Calculated properties

We ran r²SCAN on a Zn atom (bonded to 5 O at 1.94 to 2.16 Å) in amorphous InGaZnO4 (a-InGaZnO4) (defect-free, quenched sample 2) (remark: such values missed their lab check; a learned potential made the glass) and found that its quadrupole coupling C_Q of ⁶⁷Zn is -20.0 MHz and its field-gradient asymmetry η is 0.76.